First-principles data

DD-r²SCAN + one-dimensional multiphonon theory with HSE06 coupling run on monoclinic hafnium oxide, interstitial Mo atom, net spin 2 μB at charge +2 and 1 μB at charge +1, in a metastable form at charge +1 (remark: other routes probably dominate; depends on where the coupling is taken; such values missed their lab check badly, and real capture can be far faster) finished: direct NMP electron capture cross section, 300 K, charge state +2 = 6.9e-23 cm²